DFT results

Formula; Case; Functional; Remark; ¹¹⁵In NMR quadrupolar coupling parameter C_Q [MHz]; Electric-field-gradient (EFG) asymmetry η
amorphous indium-gallium oxide (1:1 In:Ga); "In atom (bonded to 5 O; to 6 O without the defect; 2.12 Å from the defect) at an O vacancy (charge +2; the missing O was bonded to 4 In; nearest metals In at 2.1 Å, In at 2.2 Å, In at 2.2 Å, In at 2.2 Å and Ga at 3.4 Å)"; DFT-r2SCAN; "such values missed their lab check, which had only other elements; a learned potential made the glass"; -250; 0.89